formula & system & method & remark & result \\
\hline
Ru (0001), bare & bis(ethylcyclopentadienyl)ruthenium adsorbed on a full inhibitor layer of (3-aminopropyl)triethoxysilane (bound by APTES → SiC9H22NO3* + ½ H2; 1.3 per nm²), A = 1.57 nm² per cell & transition-state theory on r²SCAN+rVV10 & not checked against measurements; with estimated vibrations & Arrhenius activation energy of molecular desorption (250 °C) 0.87 eV; log10 of the prefactor of molecular desorption in s⁻¹ (250 °C) 18.2; log10 of the rate constant of molecular desorption in s⁻¹ (150 °C) 7.8; log10 of the rate constant of molecular desorption in s⁻¹ (250 °C) 9.9; log10 of the rate constant of molecular desorption in s⁻¹ (350 °C) 11.2 \\
Cu (111), bare & HfCl4 adsorbed on a full inhibitor layer of diethyl disulfide (bound by Et2S2 → 2 C2H5S*; 2.7 per nm²), less one molecule per cell,, A = 1.48 nm² per cell & transition-state theory on r²SCAN+rVV10 & not checked against measurements; the inhibitors move aside, over an unknown barrier; the reference layer relaxed to a lower form; with estimated vibrations & Arrhenius activation energy of molecular desorption (250 °C) 1.72 eV; log10 of the prefactor of molecular desorption in s⁻¹ (250 °C) 16.8; log10 of the rate constant of molecular desorption in s⁻¹ (150 °C) -3.7; log10 of the rate constant of molecular desorption in s⁻¹ (250 °C) 0.2; log10 of the rate constant of molecular desorption in s⁻¹ (350 °C) 2.9 \\
amorphous HfO2 with 6.7 OH/nm² & H2O adsorbed on a full inhibitor layer of aniline (bound by aniline + OH* → C6H6N* + H2O; 4.2 per nm²), A = 1.19 nm² per cell & transition-state theory on rev-vdW-DF2//r²SCAN+rVV10 & r2SCAN+rVV10 missed its lab check on layers' densities and losses; one patch of a glass that a learned potential made & Arrhenius activation energy of molecular desorption (250 °C) 0.77 eV; log10 of the rate constant of molecular desorption in s⁻¹ (150 °C) 7.0; log10 of the rate constant of molecular desorption in s⁻¹ (250 °C) 8.8; log10 of the rate constant of molecular desorption in s⁻¹ (350 °C) 10.0; log10 of the rate constant of molecular desorption in s⁻¹ (450 °C) 10.8 \\
Co (0001), bare & bis(ethylcyclopentadienyl)ruthenium adsorbed on a full inhibitor layer of bis(dimethylamino)dimethylsilane (bound by SiMe2(NMe2)2 → SiC6H17N2* + ½ H2; 0.7 per nm²), A = 1.47 nm² per cell & transition-state theory on rev-vdW-DF2//r²SCAN+rVV10 & not checked against measurements; with estimated vibrations & Arrhenius activation energy of molecular desorption (250 °C) 0.79 eV; log10 of the rate constant of molecular desorption in s⁻¹ (150 °C) 8.8; log10 of the rate constant of molecular desorption in s⁻¹ (250 °C) 10.6; log10 of the rate constant of molecular desorption in s⁻¹ (350 °C) 11.8 \\